First-principles data

Calculations on CsNa2HSe2 (I4mm, #107) with PBE yield a V/N of 28 A^3/atom.

With r2SCAN+rVV10, we obtain for TlF (Cmcm, #63) a mass density of 7.39 g/cm3, an energy above the lowest-energy combination of other phases of 59 meV/atom and an atomization energy per atom of 3.45 eV per atom. Measurements on TlF (Pbcm) find a density of 8.23 g/cm³ (277 K) and a cohesive energy of 582 kJ/mol (heats of formation).

With r2SCAN, we obtain for LiLu3O4 (Pm-3m, #221) a net magnetization of 0.0 Bohr magnetons per atom.

Calculations on Cs3AuHg (R3c, #161) with r2SCAN yield a computed band gap of 0.0 eV.

With r2SCAN, we obtain for SnO2 (I4/m, #87) a ΔHf of -1.8 eV per atom. Measurements on SnO2 (P42/mnm) find a formation enthalpy of -1.995 eV/atom (298 K).

With r2SCAN, we obtain for CsLuS2 (P63/mmc, #194) a mass density of 5.56 g/cm3 and an atomization energy per atom of 4.82 eV per atom.

Calculations on OsAsP (Pmn21, #31) with r2SCAN yield a net magnetization of 0.0 Bohr magnetons per atom.

Calculations on LiZnPO4 (Pnma, #62) with r2SCAN yield a mass density of 3.95 g/cm3, an energy above the lowest-energy combination of other phases of 23 meV/atom and an atomization energy per atom of 4.85 eV per atom.